Computed values

tetragonal ScPt2Hg intermetallic [P4/mmm, No. 123] / DFT-HSE06 / N(E) within ~0.2 eV of E_F: 0.330 states/eV per atom / average Fermi velocity: 7.337 10⁵ m/s
tetragonal SrAu4Bi4 intermetallic [I4/m, No. 87] / PET-MAD-S 1.6 (machine-learned potential) / cell volume per atom: 27.5 Å3/atom